{"compound": "AlN", "system": "substitutional Si on the N site, charge +1, spin 1, about Cs symmetry, nucleus: Al with 4 N at 1.86 to 1.93 Å, 4.7 Å from the atom with the most spin, mean of 2 alike", "method": "PBEsol on HSE06 geometries", "spin-up minus spin-down electron count in the atom's Voronoi cell [electrons]": 0.009}
{"compound": "Si", "system": "H in an interstitial position, charge 0, spin 1/2, about D3d symmetry, nucleus: Si with 4 Si at 2.36 Å, 6.68 Å from the atom with the most spin, mean of 6 alike", "method": "DD-PBE0 on HSE06 geometries", "remark": "this charge is never the stable one; probably depends on the cell's size", "spin-up minus spin-down electron count in the atom's Voronoi cell [electrons]": 0.001}